DFT results

CSi9 [I-4] / DFT-PBEsol / mass density: 2.502 g/cm³ / mean nearest-neighbour (NN) spacing: 2.130 Å / cell parameter a: 8.205 Å / unit-cell parameter c: 5.221 Å / mean C-site bond distance (CN = 4): 1.931 Å
MgCdZnSe₃ [Cm, no. 8] / DFT-PBEsol / effective mass of electrons: 0.12 m_0
RhGaS [Pmn2₁, no. 31] / GAM (remark: without LO-TO splitting) / highest optical phonon frequency at Γ: 364 cm⁻¹
Sn₃C₂Si₃ [P3m1, no. 156] / r²SCAN+rVV10 / volume: 18.1 Å3/atom
KLi₂Sb [Amm2, no. 38] / DFT-r2SCAN / volume: 29.6 Å3/atom
AuCdGaTe3 [P1] / BLYP / volume: 36.0 Å3/atom
SO₂ [P2₁2₁2₁, no. 19] / TPSSh / theoretical band gap E_g: 3.98 eV
CaMg2NSb [P4/mmm] / DFT-HSE06 / theoretical lowest direct bandgap: 0.665 eV
Ge2BiSbS5 [Cm] / mBJ / effective mass of electrons: 0.32 m_0
ZrTiTe4 [C2/m], at 3 GPa / DFT (LDA) / theoretical band gap E_g: 0.00 eV
Ta₃Ni [Pm3̄n, no. 223] / DFT (LDA) / density of states N(E) averaged over approximately E_F ± 0.2 eV: 0.973 states/eV per atom
Al₃GaN₂AsP [Cm, no. 8] / DFT-PBEsol / density of states N(E) averaged over approximately E_F ± 0.4 eV: 0.162 states/eV per atom / highest Γ-point phonon frequency of the simulation cell: 547.9 cm⁻¹ / ΔH_mix relative to Al₃GaN₂As₂ (Cmm2) and Al₃GaN₂P₂ (Cmm2): 4.679 meV per atom
La₂RhGa [Amm2, no. 38] / DFT-PBEsol (remark: doubtful) / unit-cell parameter c: 10.93 Å
YH₂S₂Cl [P2₁/m, no. 11] / DFT-r2SCAN / effective mass of electrons: 0.82 m_0
In₂Al₅As₄Bi₃ [R3m, no. 160] / DFT-PBEsol / bulk modulus K: 51 GPa
BSi2Bi [I-42d] / DFT-PBEsol / bulk modulus K: 88 GPa
InAl2P2Sb [Cm] / MS-B86bl / formation enthalpy: -0.36 eV/atom
Hf2GeAs3 [P-4m2] / SCAN / theoretical band gap E_g: 0.00 eV
ZrTiTa4Mo6 [C2/m] / DFT-r2SCAN / mean Ta-site bond distance (CN = 14): 2.974 Å
CaH₄Se₂Br₂ [C2/m, no. 12] / DFT-PBEsol / hole conductivity effective mass (directional harmonic mean): 0.943 m_0
BaMgAg [P4/nmm, no. 129] / DFT-r2SCAN / phonon contribution to the basal-plane electrical resistivity at 300 K: 29.63 μΩ cm / c-axis ρ_e-ph at 300 K: 127.1 μΩ cm / electron-phonon coupling strength λ: 0.686 / electron mean free path at 300 K: 4.952 nm
Sc₂SiSe [R3̄m, no. 166] / DFT-PBEsol / phonon contribution to the basal-plane electrical resistivity at 300 K: 20.88 μΩ cm / c-axis ρ_e-ph at 300 K: 28.57 μΩ cm / electron-phonon coupling strength λ: 0.173 / electron mean free path at 300 K: 13.88 nm
Mg₃HgTe₄ [Cmmm, no. 65] / DFT (LDA) / density of states N(E) averaged over approximately E_F ± 0.2 eV: 0.270 states/eV per atom
BN [F-43m], +2.4% uniaxial strain along [001] / non-SCC DFTB (tight binding) / minimum optical phonon frequency ω_min at the Γ point (imaginary modes negative): 807.7 cm⁻¹
V₄AuAlC₂ [P6̄m2, no. 187] / DFT-HSE06 / theoretical band gap E_g: 0.00 eV
TlCoF6 [R-3] / DFT-r2SCAN / volume: 13.4 Å3/atom
Cd₂Al₂Se₃Te₂ [P3̄m1, no. 164] / vdW-DF3-opt2 / effective mass of electrons: 0.31 m_0
MnGaGe [P4/nmm, no. 129], uniaxial [100] strain of -0.8% / DFT-PBEsol / volume: 14.4 Å3/atom
K₂CdSiTe₄ [I4̄2m, no. 121], shear strain of +3.6% between the [110] and [001] directions / DFT-HSE06 / theoretical band gap E_g: 1.83 eV
BaTiO₃ [P2₁/m, no. 11] / DFT-r2SCAN / mass density: 4.353 g/cm³ / mean nearest-neighbour (NN) spacing: 1.980 Å / lattice constant b: 4.037 Å / unit-cell parameter c: 7.750 Å / lattice angle β of the conventional cell: 112.8 deg / mean Ba-site bond distance (CN = 5): 2.659 Å; vs experiment: BaTiO3 (P4mm): density = 6.02 g/cm³ (300 K)
Ag₂PbO₂ [C2/c, no. 15], -2.4% biaxial strain parallel to (010) / DFT-PBEsol / static ε_r: 13.2
Hf2PtPd [Amm2] / WC / density of states N(E) averaged over approximately E_F ± 0.2 eV: 0.552 states/eV per atom / mean magnitude of the group velocity on the Fermi surface: 3.649 10⁵ m/s